According to r2SCAN+rVV10//rev-vdW-DF2, the elementary step cyclo[C(C(CH3)2)CH(O)CHC(CH2)CHCH]* -> cyclo[C(C(CH2)(CH3))CH(O)CHC(CH2)CHCH]* + H* on the Ru(0001) surface (remark: the same calculation in rev-vdW-DF2 missed its lab check; the top lies below the separated reactants or products) has a reaction barrier measured from the adsorbed reactant of -0.09 eV. At the optB88-vdW//rev-vdW-DF2 level, MoOF* → MoF* + O* on Mo(110) precovered with 8.9 C/nm² (1.12 nm² cell) (remark: the same calculation in rev-vdW-DF2 missed its lab check on clean surfaces' barriers; the surface itself rearranges; the layer rearranges into a higher form than its reference, and a lower one may exist; an adsorbed state may be short-lived; the layer has a lower arrangement that the search missed; may include a further rebuilding of the surface) shows a reaction barrier measured from the adsorbed reactant of 0.13 eV.